Compound  System  Method  Remark  Enthalpy at 298 K relative to the separated reactants [kJ/mol]
the reactant complex of the gas-phase protolysis W(OH)3Cl2 + H2O → W(OH)4Cl + HCl  doublet  PBE0-D3(BJ)//ωB97X-D3(BJ)  not checked against measurements; strong spin-orbit coupling is left out  -56.9
pre-reaction complex of the gas-phase abstraction Al(N(CH3)2)3 + CH3 → Al(CH3NCH2)(N(CH3)2)2 + CH4  2S+1 = 2  ωB97M-V//ωB97X-D3(BJ)  not checked against measurements  -82.1
product complex (PC) of the gas-phase protolysis reaction ReF6 + (CH3)2NNH2 → Re(CH3N(CH3)NH)F5 + HF  2S+1 = 2  PBE0-D3(BJ)//ωB97X-D3(BJ)  not checked against measurements; strong spin-orbit coupling is left out  -137.0
exit-channel complex of the gas-phase ligand exchange TaI5 + Al(N(CH3)2)3 → Ta(N(CH3)2)I4 + Al(N(CH3)2)2I  singlet state  PBE0-D3(BJ)//ωB97X-D3(BJ)  not checked against measurements  -139.4
product complex of the gas-phase ligand exchange PtH2(CH3)Cp + AlH3 → PtH3Cp + AlH2(CH3)  singlet state  PW6B95-D3(BJ)//ωB97X-D3(BJ)  not checked against measurements  -120.6
the product complex of the gas-phase ligand exchange Rh(CH3)3F3 + Al(CH3)3 → Rh(CH3)4F2 + Al(CH3)2F  doublet  PBE0-D3(BJ)//ωB97X-D3(BJ)  not checked against measurements; a species has a lower, rearranged form  -325.3
the product complex of the gas-phase ligand exchange WCl5 + Ga(CH3)3 → W(CH3)Cl4 + Ga(CH3)2Cl  doublet  ωB97M-V//ωB97X-D3(BJ)  not checked against measurements; strong spin-orbit coupling is left out  -135.0
reactant complex of the gas-phase protolysis Ru(acac)2(CO)2 + HCOOH → Ru(HCOO)(acac)(CO)2 + Hacac  singlet; Hacac: acetylacetone (enol), acac: acetylacetonate  ωB97M-V//ωB97X-D3(BJ)  not checked against measurements  -49.7
reactant complex of the gas-phase abstraction Ru(dmbd)(CO)3 + O → Ru(CH3C(CH2)C(CH2)CH2)(CO)3 + OH  triplet; dmbd: 2,3-dimethylbutadiene  PW6B95-D3(BJ)//ωB97X-D3(BJ)  not checked against measurements  -104.3
the reactant complex of the gas-phase ligand exchange WH(CH3)5 + BH3 → WH2(CH3)4 + BH2CH3  singlet  ωB97M-V//ωB97X-D3(BJ)  not checked against measurements  -116.4
the product complex of the gas-phase ligand exchange MoI4 + Zn(C2H5)2 → Mo(C2H5)I3 + Zn(C2H5)I  triplet  r2SCAN-D4//ωB97X-D3(BJ)  not checked against measurements  -113.8
SiH2I2···(CH3)2NNH2 precursor complex on the gas-phase protolysis pathway to SiHI2NHN(CH3)2 + H2  singlet state  ωB97M-V//ωB97X-D3(BJ)  not checked against measurements  -32.2
the product complex of the gas-phase ligand exchange Cu(dmap)2 + SiH2I2 → Cu(dmap)I + SiH2IOCH(CH2N(CH3)2)(CH3)  doublet; dmap: 1-dimethylamino-2-propoxide  ωB97M-V//ωB97X-D3(BJ)  not checked against measurements  -162.3
WHBr4···GeH3Br product complex formed by gas-phase ligand exchange between WBr5 and GeH4  2S+1 = 2  PW6B95-D3(BJ)//ωB97X-D3(BJ)  not checked against measurements; strong spin-orbit coupling is left out  -19.7
reactant complex of the gas-phase reaction MoH2Cp2 + SiF(OH)(OSiH3)2 → MoH(OSiF(OSiH3)2)Cp2 + H2  singlet; second reactant: a molecular model of a silanol beside a fluoride; surface modeled: silica  PBE0-D3(BJ)//ωB97X-D3(BJ)  not checked against measurements  -50.3
post-reaction complex of the gas-phase protolysis GaHF2 + H2 → GaH2F + HF  singlet state  ωB97M-V//ωB97X-D3(BJ)  not checked against measurements  27.9
encounter complex of RhCl(CO)2 and SiHCl preceding the gas-phase insertion that yields Rh(SiHCl2)(CO)2  singlet state  r2SCAN-D4//ωB97X-D3(BJ)  not checked against measurements  -211.9
product-side complex of the gas-phase protolysis Hf(N(CH3)2)4 + N2H4 = Hf(N(CH3)2)3(NH2NH) + HN(CH3)2  singlet state  PBE0-D3(BJ)//ωB97X-D3(BJ)  not checked against measurements  -79.8
pre-reaction complex of the gas-phase ligand exchange In(CH3)Cl2 + Al(CH3)3 → In(CH3)2Cl + Al(CH3)2Cl  singlet state  r2SCAN-D4//ωB97X-D3(BJ)  not checked against measurements  -37.5
post-reaction complex of the gas-phase protolysis GaF3 + HBr → GaBrF2 + HF  singlet state  PBE0-D3(BJ)//ωB97X-D3(BJ)  not checked against measurements  -96.5
reactant complex (RC) of the silylation AlF3(g) + Si2Cl6(g) → Al(SiCl3)F2(g) + SiCl3F(g)  singlet state  ωB97M-V//ωB97X-D3(BJ)  not checked against measurements  -52.8
gas-phase ligand-exchange intermediate (reactants W(CH3)F5 + Al(CH3)3, products W(CH3)2F4 + Al(CH3)2F)  singlet, with both the reactant and the product bonds  ωB97M-V//ωB97X-D3(BJ)  not checked against measurements  -88.5
reactant complex (RC) of the oxidative addition NiCl2(g) + HBr(g) → NiHBrCl2(g)  2S+1 = 3  ωB97M-V//ωB97X-D3(BJ)  not checked against measurements  -38.3
product complex of the gas-phase protolysis Al(CH3CH(CH3)O)(CH3)2 + CH3CH2OH → Al(CH3CH2O)(CH3)2 + CH3CH(CH3)OH  singlet state  PW6B95-D3(BJ)//ωB97X-D3(BJ)  not checked against measurements  -87.0